{"compound": "the reaction (CH3)3CNH2* + O* → CH3C(CH2)(CH3)NH2* + OH* on Ru(0001)", "method": "harmonic transition-state theory on optB88-vdW//rev-vdW-DF2", "remark": "the same calculation in rev-vdW-DF2 missed its lab check on barriers", "log₁₀(k_1/s⁻¹), forward step, per site with θ = 1 for each adsorbed reactant, T = 200 °C": -2.7, "log₁₀(k_1/s⁻¹), forward step, per site with θ = 1 for each adsorbed reactant, T = 300 °C": -0.1, "log₁₀(k_1/s⁻¹), forward step, per site with θ = 1 for each adsorbed reactant, T = 400 °C": 1.8, "log10 of the backward rate constant in site⁻¹ s⁻¹ at 300 °C and unit coverages": 4.8}